Computed values

ZrNbC₂ [P4/mmm, no. 123] by DFT (LDA) → density of states N(E) averaged over approximately EF ± 0.4 eV 0.305 states/eV per atom, mixing energy relative to ZrC and NbC in the Fm3̄m structure 2.306 meV/atom